Computed values

We ran HSE06 hybrid DFT on Mg4Zn2Cd2TeSSe6 (Cm) (remark: doubtful: it includes the strain energy of another functional's geometry) and found that its E_mix (ref. Mg2ZnCdSSe3 and Mg2ZnCdTeSe3, both Cm) is 2.822 meV/atom.